Mg₂Zr₂Ti (I4/mmm), neutral zirconium self-interstitial, 65-site supercell, all Δμ = 0 relative to the elemental phases | r2SCAN+SOC (remark: doubtful: it includes the strain energy of another functional's geometry) | ΔEf 3.04 eV